LDA gives gallium nitride in P-6m2 a D(E) averaged from about 0.2 eV below to about 0.2 eV above E<sub>F</sub> of 0.289 states/eV per atom and a mean Fermi velocity ⟨v<sub>F</sub>⟩ of 4.949 10⁵ m/s.
LDA predicts that Cu4MgPb in P-6m2 (at 10 GPa) has a D(E) averaged from about 0.2 eV below to about 0.2 eV above E<sub>F</sub> of 0.173 states/eV per atom.
r2SCAN gives Ca1 Ga2 in P6/mmm (started as P-3m1) (remark: doubtful: it includes the strain energy of another functional's geometry) an energy relative to the R-3m phase of -139.8 meV/atom.
PBEsol predicts that CdHgTe2 in P3m1 (remark: without LO-TO splitting) has an ω<sub>max</sub>(Γ) of 143 cm^-1.
PBEsol gives As1 Be2 K2 Sb1 in P-6m2 a K<sub>0</sub> of 37 GPa.
optB86b-vdW predicts that In4Sb3I3 in P2/m (-2.25% biaxial strain in the (001) plane) has a N(E<sub>F</sub>) of 0.323 states/eV per atom.
PBEsol gives Cr1 Mo2 N3 in P-3m1 (on the lattice of WMo2N3) (remark: doubtful) an average nearest-neighbor distance of 2.145 Å and an average distance from the Cr site to its 6 nearest neighbors of 2.085 Å.
rev-vdW-DF2 predicts that Al1 Ge1 N1 Zr1 in P-6m2 (at 1.5 GPa) has an a-axis length of 3.345 Å, a unit-cell edge length c of 14.97 Å, a density of 4.689 g/cc, an average nearest-neighbor distance of 2.423 Å and an average distance from the Zr site to its 3 nearest neighbors of 2.064 Å.
SevenNet-0 (machine-learned potential) predicts that Al1 N2 Sc1 in R-3m has an E<sub>f</sub> of -1.52 eV atom⁻¹.
PBE+D3(BJ) gives Mo1 S2 Se2 W1 in P-6m2 (-0.5% biaxial strain in the (0001) plane) an atomic volume of 18.4 Å3/atom.
rev-vdW-DF2 predicts that V2WMoS8 in P-6m2 (+1.5% biaxial strain in the (0001) plane) has a D(E) averaged from about 0.4 eV below to about 0.4 eV above E<sub>F</sub> of 0.311 states/eV per atom, a spin polarisation near the Fermi level of -19.77 %, a largest local magnetic moment (spin contribution) of 0.686 μB, an E<sub>strain</sub> of 5.785 meV/atom and a mean in-plane stress σ<sub>∥</sub> (positive = tensile) of 3.610 GPa.
GW (G0W0@PBE) gives As1 Mg2 Rb1 Se1 in I-4m2 a calculated smallest valence-to-conduction band gap at the same k-point of 1.536 eV.